## amorphous Ga-Zn oxide (Ga:Zn = 5:1), O atom (bonded to 3 Ga; to 4 Ga without the defect; 2.64 Å from the defect) at an O vacancy with one H 2.8 Å away (charge -1; as H on metal; the missing O was bonded to 3 Ga; the metals nearest to the vacant site are Ga at 1.5 Å, Ga at 1.6 Å, Ga at 2.3 Å, Ga at 2.9 Å and Ga at 3.1 Å)
LAK on r2SCAN geometries results
remark: such values missed their lab check; a learned potential made the glass; metals trap two of the electrons
electric quadrupole coupling constant C_Q of the O-17 nucleus: 3.14 MHz

## CF adsorbate on the (101) surface of α-cristobalite SiO$_2$ bearing 2.4 Me3SiO– and 2.4 OH groups per nm², non-dissociative adsorption, θ = 0.61 nm⁻²
ωB97M-V//r2SCAN+rVV10 results
remark: not checked against measurements; distant slab atoms move, so it may depend on the cell's size; one of several forms of this termination; at best metastable, as a reacted form is lower in r2SCAN+rVV10
adsorption energy (negative if bound): -0.29 eV

## LuCu2 (space group Imma)
r2SCAN + SOC + Boltzmann transport results
remark: the same calculation in r2SCAN missed its lab check
a-axis phonon-limited resistivity at 295 K: 13.3 micro-ohm cm
b-axis phonon-limited resistivity at 295 K: 22.4 micro-ohm cm
ρ$_{ph}$ along the c axis at 295 K: 28.3 micro-ohm cm
phonon-limited electrical resistivity at 295 K, averaged over directions: 19.3 micro-ohm cm

## monoclinic hafnium dioxide, Rh$_{\mathrm{Hf}}$ defect, charge 0, spin 1/2, about C1 symmetry, nucleus: Rh with 6 O at 1.91 to 2.17 Å, part of the defect and with the most spin
DFT-HSE06 results
remark: transition-metal guests' couplings missed their lab check; the orbital term is left out, and may be large
smallest-magnitude principal value of the ¹⁰³Rh hyperfine tensor: 0.54 MHz
principal component of the ¹⁰³Rh A tensor intermediate in absolute value: 35.5 MHz
principal component of the ¹⁰³Rh A tensor largest in absolute value: 81.9 MHz
A$_{iso}$,cp(¹⁰³Rh): 15.3 MHz

## gas-phase ion-pair formation e⁻ + Cr(C2Me2)(CO)4 → Cr(CO)4⁻ + MeC≡CMe⁺ + e⁻, C2Me2: 2-butyne
B2GP-PLYP-D3(BJ)//ωB97X-D3(BJ) results
remark: not checked against measurements; spin-contaminated
thermochemical threshold at 0 K: 9.83 eV

## H interstitial near the amorphous HfO$_2$/monolayer WS$_2$ interface, interface 1, 0.4 Å deep in monolayer WS$_2$, binds 1 O when in charge state +1 and 1 Hf when in charge state -1
HISS results
remark: one site in one model; its depth differs with its charge; the same calculation in HSE06 missed its lab check
U_eff (q = 0): -3.46 eV

## reaction of Ga(OH)F(H$_2$O)–OGa(OH)$_2$(H$_2$O) (model compound for Ga$_2$O$_3$) with HF and the H$_3$O⁺ ion that cleaves the Ga–O linkage in water, 3 additional explicit water molecules, 1 M preassociated etchant, incoming ligand binds to the metal first
ωB97M-V/SMD//B3LYP-D4 results
remark: this method missed its lab check; includes the metal's uptake of water; the metal may hold too few waters; forms with a further bridge, which can be much lower, were left out
electronic energy of the entrance-channel complex relative to the separated-reactant asymptote: -151.8 kJ/mol
electronic energy of the first transition state (Ga-F bond formation) relative to the separated reactants: -131.9 kJ/mol
ΔE$_{elec}$(separated reactants → IM1, bond unbroken, new metal-bound group other than H2O): -177.1 kJ/mol
electronic energy of the second saddle point (H transfer) relative to the separated-reactant asymptote: -126.7 kJ/mol
relative electronic energy of intermediate 2 with the bond uncleaved and a new ligand other than water at the metal center (separated reactants = 0): -140.7 kJ/mol
electronic energy of TS3 (Ga-O bond cleavage) relative to the separated reactants: -129.1 kJ/mol

## the gas-phase dissociative electron attachment e⁻ + IrCp(vtms) → Ir(vtms) + Cp⁻, vtms: vinyltrimethylsilane
PBE0-D3(BJ)//ωB97X-D3(BJ) results
remark: not checked against measurements
thermochemical threshold at 0 K: 2.54 eV